{"formula": "rhombohedral HgZnO2", "sg": "R-3m, no. 166", "xc": "r2SCAN meta-GGA", "Δa/a0 in percent at a ΔV/V0 of 1%": 0.46, "percent change in lattice parameter c per 1% change in volume": 0.07}